ωB97M-V/C-PCM//B3LYP-D4 gives the aqueous reaction of H3PO4 with SiF3–NHSiH3 (a molecular model of silicon nitride) to cleave the Si–N linkage (1 further explicit water, etchant at 1 mol/L, associative path) (remark: this method missed its lab check) a Gibbs energy of the reactant complex relative to the separated reactants (25 °C) of 25.5 kJ/mol, a Gibbs energy of the first transition state relative to the separated reactants (Si-O forms, 25 °C) of 29.7 kJ/mol, a Gibbs energy of the first intermediate relative to the separated reactants (adduct, 25 °C) of 10.1 kJ/mol, a Gibbs energy of the second transition state relative to the separated reactants (H transfer, 25 °C) of 27.1 kJ/mol, a Gibbs energy of the second intermediate relative to the separated reactants (adduct, 25 °C) of -7.1 kJ/mol and a Gibbs energy of the third transition state relative to the separated reactants (Si-O forms, 25 °C) of 6.4 kJ/mol.
r2SCAN+rVV10 gives antipolar orthorhombic (Pbca) Hf0.5Zr0.5O2 with Ga on 3.12% of the cation sites and P on 3.12% of the cation sites (stress-free, one quasi-random Hf15Zr15GaPO64 cell) an effective coordination number of Ga of 5.6, a mean bond length of Ga of 2.026 Å, an effective coordination number of Hf of 6.7, a mean bond length of Hf of 2.129 Å, an effective coordination number of Zr of 6.7 and a mean bond length of Zr of 2.142 Å.
transition-state theory on RPBE predicts that a single Pt adatom on Ti(0001) under 3% of biaxial tension (remark: not checked against measurements; the prefactor is assumed, and may be tenfold off) has a rate per path of hopping in the easiest direction (25 °C) of 7.2e+08 s⁻¹, a rate per path of hopping in the easiest direction (100 °C) of 5.5e+09 s⁻¹, a rate per path of hopping in the easiest direction (250 °C) of 6.2e+10 s⁻¹ and a rate per path of hopping in the easiest direction (400 °C) of 2.5e+11 s⁻¹.
LAK on r2SCAN geometries predicts that an In atom (bonded to 5 O; 3.27 Å from the defect) at an O vacancy with one H 2.5 Å away (charge -1; as H on metal; the missing O was bonded to 3 In and 1 Ga; the metals nearest to the vacant site are Ga at 1.6 Å, In at 2.1 Å, In at 2.2 Å, In at 2.4 Å and In at 3.6 Å) in a-InGaZnO (In:Ga:Zn = 10:1:1) (remark: such values missed their lab check, which had only other elements; a learned potential made the glass; the structure isn't a minimum in HSE06; metals trap two of the electrons, and in HSE06 such forms are almost never as stable as charge +1) has a quadrupole coupling C_Q of ¹¹⁵In of 158 MHz.
DFT (r2SCAN) predicts that S on O's site in HfZrO4 (space group Pc) (polar orthorhombic phase, Hf and Zr in alternate (001) planes, charge 0, at a 3-fold site of O, C1 symmetry, atom: the defect's S, with 2 Hf, 2 Zr and 5 O as neighbours) has an on-site force constant (stiffest axis, with all other atoms held) of 30.6 eV/Å², an on-site force constant (middle axis, with all other atoms held) of 16.3 eV/Å² and an on-site force constant (softest axis, with all other atoms held) of 6.07 eV/Å².
LAK on r2SCAN geometries gives a Zn atom (bonded to 4 O; 2.93 Å from the defect) at an O vacancy holding two H (charge +2; as one H on metal and a hydroxyl; the missing O was bonded to 1 In, 1 Ga and 1 Zn; nearest metals Ga at 2.1 Å, Zn at 2.2 Å, In at 2.7 Å, Ga at 2.8 Å and Zn at 3.1 Å) in a-InGaZnO (In:Ga:Zn = 1:4:1) (remark: such values missed their lab check; a learned potential made the glass) a quadrupole coupling C_Q of ⁶⁷Zn of 18.9 MHz.
HSE06 ΔSCF on r2SCAN+rVV10 geometries gives an N atom (in a molecule with no bond to the surface; bonded to 2 C and Hf; one of 4 alike) of intact adsorbed Hf(NEt2)4 on α-cristobalite SiO2(101) surface with 2.4 OSi(CH3)3 and 2.4 OH groups per nm² (coverage 0.61 per nm²) (remark: not checked against measurements; one of several forms of this termination) a core-level N 1s binding-energy shift (relative to N bonded to 2 C and Hf in gaseous Hf(NEt2)4) of -0.77 eV.
LAK on r2SCAN geometries gives a Ga atom (bonded to 4 O; 3.56 Å from the defect) at an O vacancy holding two H (charge +2; as one H on metal and a hydroxyl; the missing O was bonded to 1 In and 2 Ga; nearest metals Ga at 1.9 Å, In at 1.9 Å, Ga at 3.1 Å, Ga at 3.2 Å and Ga at 3.6 Å) in a-InGaZnO (In:Ga:Zn = 2:3:1) (remark: such values missed their lab check; a learned potential made the glass; includes a lasting rearrangement of the glass) a quadrupole coupling C_Q of ⁷¹Ga of -17.6 MHz.
HSE06-D3(BJ)//r2SCAN+rVV10 predicts that the etch step (*Si)(*SiH)2Si• + SF4(g) → (*Si)(*SiH)2SiF + SF3(g) (the dangling bond taking F from SF4) on slab of Si(110) whose top-layer atoms are each capped with one H (1.25 nm² cell) (remark: this method missed its lab check on barriers; its electronic state is in doubt; semilocal DFT tends to lower or remove radicals' barriers) has a reverse barrier (from the adsorbed products) of 1.99 eV.
r2SCAN ΔSCF on r2SCAN+rVV10 geometries predicts that a surface Hf atom (bonded to H and 6 O; 0.9 Å below the adsorbate-free surface's top heavy atom; one of 2 alike) beside intact adsorbed SiH4 on bare monoclinic HfO2(-111) (coverage 0.76 per nm²) (remark: its lab check passed, but had no case like this; at best metastable, as a reacted form is lower; less sure for a transition metal in a compound) has a core-level Hf 4f7/2 binding-energy shift (relative to the substrate's own line) of -0.10 eV, an initial-state part of the Hf 4f7/2 shift (relative to the substrate's own line) of -0.14 eV and a final-state (screening) part of the Hf 4f7/2 shift (relative to the substrate's own line) of 0.04 eV.
PBE0-D4//rev-vdW-DF2 gives solid Ca(C13H25N2)2 (C13H25N2 has SMILES CC(=CC(C)=NC(C)(C)C)[N-]C(C)(C)C) (molecular crystal, space group P21/c, 4 formula units per primitive cell, hypothetical packing copied from the Sr analogue) (remark: the same calculation in rev-vdW-DF2 missed its lab check on differences between like compounds) a static sublimation energy (no vibrations) of 116.6 kJ/mol, a sublimation enthalpy at 298 K (estimated as the static energy minus 2RT) of 111.7 kJ/mol and a D4 dispersion part of the static sublimation energy of 147.9 kJ/mol.
LAK on r2SCAN geometries gives an O atom (bonded to 2 In and 1 Ga; 2.91 Å from the defect) at an O vacancy holding two H (charge 0; as two H on metals; the missing O was bonded to 2 In and 2 Ga; nearest metals Ga at 2.0 Å, Ga at 2.0 Å, In at 2.6 Å, In at 2.6 Å and Ga at 3.5 Å) in a-InGaO (In:Ga = 2:1) (remark: such values missed their lab check; a learned potential made the glass) a quadrupole coupling C_Q of ¹⁷O of 4.88 MHz.
RPBE gives hexagonal Hf (space group #194) (in tension along [10-10], other stresses relaxed) (remark: past the first instability in r2SCAN) a true tensile stress (at 22.5% tensile strain) of 11.9 GPa and a true tensile stress (at 25% tensile strain) of 11.6 GPa.
rev-vdW-DF2 predicts that the reaction Cu(Me-amd)* → Cu* + Me-amd* on Al-terminated θ-CuAl2(001) (Me-amd: N,N'-dimethylacetamidinate) (remark: the saddle has no imaginary mode on a rigid slab) has a Cu-N distance in the transition state (breaking bond) of 2.89 Å, a net Bader charge on the adsorbate in the transition state of -1.69 e and a zero-point correction to the forward barrier of -0.01 eV.
LAK on r2SCAN geometries predicts that the F-43m SiGe host with vanadium incorporated at 1.56% of the silicon lattice positions (3.7×10²⁰ cm⁻³) (ordered alloy, periodic array of neutral dopants, at the undoped r2SCAN lattice, no spin-orbit coupling) (remark: not checked against measurements) has a Fermi level below the valence band edge (undoped host with as many holes in jellium) of 0.187 eV.
ωB97X-D3(BJ) predicts that the transition state of the gas-phase protolysis Ga(CH3)F2 + HF → GaF3 + CH4 (singlet path) has a Ga-C distance (breaking bond) of 2.09 Å, a Ga-C Mayer bond order (breaking bond) of 0.70, a H-F distance (breaking bond) of 1.19 Å, a H-F Mayer bond order (breaking bond) of 0.40, a Ga-F distance (forming bond) of 1.95 Å and a Ga-F Mayer bond order (forming bond) of 0.53.
r2SCAN with semicore states gives an O atom (bonded to 4 In at 2.02 to 2.52 Å) in a-InGaZnO (In:Ga:Zn = 4:1:1) (defect-free, quenched sample 6) (remark: such values missed their lab check; a learned potential made the glass; the sign means little, as η is near 1) a quadrupole coupling C_Q of ¹⁷O of -2.85 MHz.
HSE06 (relaxed in HSE06) gives interstitial O in a-InGaZnO4 at a reduced density of 4.75 g/cm³ (at a site where it rests at charge 0 as a peroxide ion, with O bonded to Zn at 1.92 Å, In at 2.20 Å, and O bonded to In at 2.14 Å, In at 2.31 Å, Fermi level at the conduction band minimum, against ½O2) (remark: a learned potential made the glass; not checked against measurements, and a related check on crystals missed; one site in one model; includes a lasting rearrangement of the glass) a formation energy (charge -2) of -0.99 eV.
DFT (r2SCAN) predicts that an O atom (bonded to 4 Zn; 3.81 Å from the defect) at interstitial H (charge -1; as a hydroxyl; nearest metals Zn at 2.2 Å, In at 2.5 Å, Zn at 2.5 Å, Zn at 2.6 Å and Zn at 2.7 Å) in amorphous In-Zn oxide (In:Zn = 1:2) (remark: such values missed their lab check; a learned potential made the glass; it may ionize in a larger cell; metals trap two of the electrons, and in HSE06 such forms are almost never as stable as charge +1; includes a lasting rearrangement of the glass) has a quadrupole coupling C_Q of ¹⁷O of -2.05 MHz and a field-gradient asymmetry η of 0.24.
r2SCAN+rVV10 predicts that ZB Al0.67Sc0.33N containing 4.17% calcium and 4.17% hafnium (cation basis) (stress-free, one quasi-random Al28Sc16Hf2Ca2N48 cell) (remark: not checked against measurements) has a lattice constant a of 4.588 Å.
harmonic transition-state theory on optB88-vdW//rev-vdW-DF2 gives the surface reaction CH2C(O)CHC(CH2)O(ads) + O(ads) → CH2C(O)CHC(CH)O(ads) + OH(ads) on Pt(111) (remark: the same calculation in rev-vdW-DF2 missed its lab check on barriers) a log10 of the forward rate constant in s⁻¹ (200 °C, per site at unit coverages) of -3.2, a log10 of the forward rate constant in s⁻¹ (300 °C, per site at unit coverages) of -0.4, a log10 of the forward rate constant in s⁻¹ (400 °C, per site at unit coverages) of 1.6 and a log10 of the backward rate constant in s⁻¹ (300 °C, per site at unit coverages) of 0.5.
ωB97M-V/SMD//B3LYP-D4 gives the aqueous cleavage of the Sn-O bond of Sn(CH3)(OH)2-OSn(OH)2CH3 (a cluster model of a tin-oxo resist) by oxalic acid (3 further explicit waters, etchant at 1 mol/L, a path on which the metal first binds the new group) (remark: this method missed its lab check; the vibrations don't confirm a saddle; includes the metal's uptake of water; the metal may hold too few waters; forms with a further bridge, which can be much lower, were left out) an electronic energy of the second transition state relative to the separated reactants (Sn-O forms) of -117.2 kJ/mol.
optB88-vdW on rev-vdW-DF2 geometries predicts that an ordered monolayer of the phosphonic acid C7H9O3P (R-PO(OH)2 → RPO3H* + H*, R = benzyl, H* on a surface anion) on bare AlN(10-10) (remark: not checked against measurements; a small difference, which magnifies errors; at one density or more, protons moved, so the layer isn't quite the equation's product) has a reaction energy per added molecule (on going from 2.59 to 3.24 per nm², negative if favourable) of -7.0 eV.
DFT (r2SCAN) predicts that an O atom (bonded to 4 Zn; 3.78 Å from the defect) (the lower in coupling of 2 such) at interstitial H (charge -1; as a hydroxyl; nearest metals Zn at 2.3 Å, Zn at 2.4 Å, Zn at 2.6 Å, Ga at 2.6 Å and Zn at 2.6 Å) in a-GaZnO (Ga:Zn = 1:5) (remark: such values missed their lab check; a learned potential made the glass; metals trap two of the electrons, and in HSE06 such forms are almost never as stable as charge +1; includes a lasting rearrangement of the glass) has a quadrupole coupling C_Q of ¹⁷O of -0.98 MHz and a field-gradient asymmetry η of 0.43.
DFT (r2SCAN) gives O interstitial near the amorphous Al2O3/amorphous SiO2 interface (0.7 Å into the amorphous SiO2 from interface 2, bonded to 1 Al + 1 Si at charge +1, bonded to 1 Al + 1 Si at charge -2, Fermi level at the VBM of amorphous Al2O3, against O2 molecules) (remark: one site in one model; not checked against measurements) a formation energy (charge 0) of 1.05 eV.
r2SCAN+rVV10 predicts that a normal Si–N bond at the polar-face nitrided SiO2/4H-SiC interfaces (0.3 Å into the amorphous SiO2 from interface 1, the Si face, (0001), of 4H-SiC against nitrided SiO2, total charge 0, reaction: among the atoms of Si-N + HCl, a step that breaks Si-C and Cl-H and forms Si-Cl, Si-C and N-H) (remark: one path at one site in one model; not checked against measurements) has an energy of the final state relative to the neutral site alone and HCl in the gas of 0.00 eV.
harmonic transition-state theory on RPBE//rev-vdW-DF2 predicts that the reaction HCHO* → CH2* + O* on Mo(110) precovered with 12.5 CO per nm² (1.12 nm² cell) (remark: any barrier to entering the layer is left out) has a log10 of the reaction probability per collision from the gas (300 °C, if the layer doesn't block it) of -19.6.
rev-vdW-DF2 + harmonic transition-state theory gives outward H diffusion at Ru(10-10) (the most weakly bound atom of an adsorbed layer of 14.4 H atoms/nm² (10 per cell), with the others left on the surface, from its most stable site 2.15 to 4.3 Å deep to that up to 2.15 Å deep, no tunneling) (remark: not checked against measurements) a log10 of the rate constant in s⁻¹ (200 °C) of 4.0, a log10 of the rate constant in s⁻¹ (300 °C) of 5.6 and a log10 of the rate constant in s⁻¹ (400 °C) of 6.7.
HISS predicts that Ge on Ga's site near the interface of amorphous Al2O3 on amorphous InGa3Zn2O8 (0.6 Å into the amorphous InGa3Zn2O8 from interface 1, at a site bonded to 4 O) (remark: one site in one model; one charge is only metastable; the same calculation in HSE06 missed its lab check) has a transition level above valence band of amorphous InGa3Zn2O8 (+1/0) of 4.86 eV.
DFT (r2SCAN) gives interstitial H (charge -1; with two electrons trapped on metals) in a-GaZnO (Ga:Zn = 1:1) (remark: not checked against measurements; a learned potential made the glass; with the core hole its sign may differ; some sites may ionize in a larger cell; most sites include a lasting rearrangement of the glass) a scatter (1σ) of the initial-state O 1s binding-energy shift (among 33 sites, each averaged over the O other than a hydroxyl's within 4 Å of the defect, relative to the same atoms without it) of 0.10 eV.
DFT (r2SCAN) predicts that arsenic replacing oxygen in ordered inverse spinel Zn2SnO4 (space group #91) (on the 8d site with 3 Zn + 1 Sn neighbours at a mean 2.04 Å) (remark: this charge state isn't settled) has a Bader charge of the As atom (defect charge +1) of -0.08 e.
r2SCAN+rVV10 predicts that the reaction Hf-O + HBr → Hf-Br + H-O of one molecule with one Hf-O bond in amorphous HfSiO4 (at one 1.99 Å bond picked for a low transition state, with the attacked Hf bonded to 5 O, and the leaving O to 1 Si and 1 Hf at an angle of 109° to the bond) (remark: this method missed its lab check on reaction energies; a learned potential made the glass; other bonds change too; the search is unsure in glasses with a metal; the attacked bond doesn't fully break) has a free energy of reaction (each gas at 1 bar, 25 °C) of -0.21 eV, a free energy of reaction (each gas at 1 bar, 400 °C) of 0.37 eV and a free energy of reaction (each gas at 1 bar, 900 °C) of 1.12 eV.